Calculations on the reaction O-H* + Ru(tmm)(CO)3 → O-Ru(CO)3(tmm·H)* (Ru(tmm)(CO)3 = tricarbonyl(trimethylenemethane)ruthenium) at a full inhibitor layer of aniline (bound by aniline → C6H6N* + H*; 1.4 per nm²), less one molecule per cell, on amorphous SiO₂ after drying, with exposed, strained Si and a free OH coverage of 1.4 per nm² (A = 1.45 nm² per cell) with ωB97M-V//r²SCAN+rVV10 (remark: not checked against measurements; one patch of a glass that a learned potential made; the slab has a lower form) yield a transition-state energy (relative to the separated reactants) of 0.58 eV, an activation barrier (from the adsorbed state) of 1.30 eV, a shift of the transition-state energy by the inhibitor (inhibited less uninhibited surface, each at its best site) of 0.20 eV and a reaction energy (from the separated reactants to the adsorbed products) of -0.99 eV.
With ωB97X-D3(BJ), we obtain for an intermediate of the gas-phase ligand exchange Cu(iPr-amd) + AlCl3 → CuCl + Al(iPr-amd)Cl2 (singlet, with both the old and the new bonds; iPr-amd: N,N'-diisopropylacetamidinate) an entropy at 298 K and 1 bar relative to the separated reactants of -199.7 J/(mol K) and a total Hirshfeld charge on the first reactant's atoms of 0.30 e.
With HSE06, we obtain for interstitial C in diamond-cubic Ge [Fd-3m] (remark: a lower state may be missing; this method missed its lab check) a highest stable charge of 1 e and a lowest stable charge of -1 e.
With binary-encounter-Bethe (BEB) theory on Hartree-Fock orbitals with an ωB97M-V threshold, we obtain for gaseous NbCl5(CO) (name: carbonylpentachloroniobium) (remark: not checked against measurements; Hartree-Fock's electronic state may differ from DFT's) a total electron-impact ionization cross section at 12 eV of 0.126 Å², a total electron-impact ionization cross section at 15 eV of 1.65 Å², a total electron-impact ionization cross section at 20 eV of 6.43 Å², a total electron-impact ionization cross section at 30 eV of 13.3 Å², a total electron-impact ionization cross section at 50 eV of 19.1 Å² and a total electron-impact ionization cross section at 70 eV of 20.4 Å².
Calculations on a complex of interstitial chlorine and a substitutional antimony atom (Clᵢ–Sb_Si) in diamond cubic Si [Fd-3m] (N↑ − N↓ equivalent to 0 μB at q = +2 and 1 μB at q = +1) with r²SCAN + one-dimensional multiphonon theory with HSE06 coupling (remark: one charge is never the lowest (negative U); the pair isn't bound at some charges; such values missed their lab check badly, and real capture can be far faster) yield a direct multiphonon capture cross-section at 300 K (hole capture at charge +1) of 1e-17 cm².
Calculations on aluminum incorporated on the nickel sublattice (Al_Ni) in fluorite-type NiSi₂ with PBEsol (remark: not checked against measurements) yield an isotropic principal value of the elastic dipole (positive if it expands the crystal) of 12.6 eV.
Calculations on L12 ZrRh3 [Pm-3m] with RPBE (remark: not checked against measurements) yield a product ρλ of resistivity and mean free path (constant mean free path) of 7.42 ×10⁻¹⁶ Ω m².
With RPBE//r²SCAN+rVV10, we obtain for the reaction Bi (adatom) + As (top layer) → Bi (top layer) + As (adatom) (an adatom's exchange into the top layer) on clean GaAs(110) (1.35 nm² cell) (remark: not checked against measurements; a lower path may exist) an activation barrier of 1.39 eV and a reverse barrier of 0.61 eV.
With harmonic transition-state theory on RPBE//rev-vdW-DF2, we obtain for the step in which adsorbed Ti(CH₃)Cl₃ and adsorbed SiI₃ react to give adsorbed Ti(CH₃)Cl₂ and adsorbed SiClI₃ on Si-terminated C54-TiSi₂(111) (remark: a pose that displaces a surface atom is lower; close to its periodic image, so may depend on the cell's size; further bonds break past the saddle) a log10 of the backward rate constant in s⁻¹ (300 °C, per site at unit coverages) of 12.3.
With r²SCAN+rVV10, we obtain for H₂O on an otherwise clean Pt(111) surface (molecular adsorbate, areal density 0.94 nm⁻²) (remark: this method missed its lab check) an adsorption energy (negative if bound) of -0.51 eV.
With r2SCAN, we obtain for an O atom (bonded to 3 Zn; 3.01 Å from the defect) at an O vacancy holding two H (charge 0; as two H on metals; the missing O was bonded to 4 Zn; nearest metals Zn at 1.9 Å, Zn at 2.0 Å, Zn at 2.1 Å, Zn at 2.1 Å and Zn at 3.7 Å) in amorphous multicomponent oxide with In, Ga and Zn cations in a mole ratio of 1:1:4 (remark: not checked against measurements; a learned potential made the glass; includes a lasting rearrangement of the glass; with the core hole its sign may differ) an initial-state O 1s binding-energy shift (relative to its element's mean in the defect-free film) of -0.13 eV and an initial-state O 1s binding-energy shift (relative to the same atom without the defect) of 0.16 eV.
Calculations on an O atom (bonded to 2 In and 2 Zn; 2.75 Å from the defect) at interstitial H (charge +1; as a hydroxyl; nearest metals Zn at 2.1 Å, Zn at 2.4 Å, In at 2.6 Å, In at 2.7 Å and Zn at 2.7 Å) in a-In-Zn-O (cation ratio In:Zn = 1:3) with LAK on r²SCAN geometries (remark: such values missed their lab check; a learned potential made the glass; includes a lasting rearrangement of the glass) yield a quadrupole coupling C_Q of ¹⁷O of 2.24 MHz.